First-principles data

Within DFT (r2SCAN), scheelite-type PWO [I4_1/a] is found to have a net magnetic moment of 0.0 μB/atom.

Within r2SCAN with independent particles and HSE06's gap, AgMoO2(AsO4) [Pna2_1] is found to have an electronic permittivity by independent particles of 4.33, a Abbe number of 16.1, a spread of the onset of absorption between polarisations of 0.08 eV and an absorption coefficient at 589 nm of 0.00 per μm.

CrSI [P42/mmc] was studied in DFT (r2SCAN), where its formation energy equals -0.8 eV/atom.

Ca4AsCl5 [P-3m1] was studied in DFT (r2SCAN), where its density equals 2.40 g/cm³, its energy above competing phases equals 11 meV/atom and its cohesive energy equals 4.20 eV/atom.

cubic barium fluoride [Fm-3m] was studied in DFT (r2SCAN), where its theoretical band gap equals 7.4 eV. Experiment gives it a band gap of 10.5 eV.

Within DD-r2SCANH with spin-orbit coupling, RaBiO2Br [Cmcm] is found to have an excess of the least direct gap over the band gap by DD-r2SCANH of 0.04 eV.

Within phonons alone in PBEsol, at 300 K, LiLaSnSi [Cmcm] is found to have a mean free path of electrons at 300 K of 13.4 nm.

Sr3Rh(CN)3 [P63/m] (temperature: 300) was studied in Boltzmann equation in r2SCAN, where its mean lattice thermal conductivity at 300 K by the Boltzmann equation in r2SCAN equals 1.73 W/(m K).

Within r2SCAN+rVV10, Cs2CaSnCl6 [Fm-3m] is found to have a volume of 33 Å³/atom.

Rb2NaSbO3 [P213] (temperature: 300) was studied in Boltzmann equation in PET-MAD, on a structure that the potential relaxed and DFT didn't, where its mean lattice thermal conductivity at 300 K by the Boltzmann equation in a learned potential equals 0.74 W/(m K), its lattice thermal conductivity in its best direction at 300 K by the Boltzmann equation in a learned potential equals 0.74 W/(m K), its lattice thermal conductivity in its worst direction at 300 K by the Boltzmann equation in a learned potential equals 0.74 W/(m K), its ratio of the best direction's lattice thermal conductivity to the worst's at 300 K by the Boltzmann equation in a learned potential equals 1.00, its mean lattice thermal conductivity with one isotope of each element at 300 K by the Boltzmann equation in a learned potential equals 0.74 W/(m K) and its mean width of the phonons, as a share of their frequency, at 300 K by the Boltzmann equation in a learned potential equals 7.0 %.

Within DFT (r2SCAN), scandium oxybromide [Pmmn] is found to have a density-of-states mass of the electrons of 3.48 mₑ, an electron mass in the lightest direction of 0.80 mₑ, an electrons' distance to the next band at their edge of 0.36 eV, a density-of-states mass of the holes of 5.23 mₑ, a hole mass in the lightest direction of 0.73 mₑ and a holes' distance to the next band at their edge of 0.13 eV.

Within DFT (r2SCAN), Ta2Pt3Se8 [Pbam] is found to have a volume of 23 Å³/atom.